Calculated properties

At the r2SCAN+rVV10 level, TaMoN(001) (P4/nmm)/Ba$_{3}$In$_{2}$O$_{6}$(001) (I4/mmm) (remark: this method failed a lab check: work of separation) shows a work of separation of 1.64 J/m².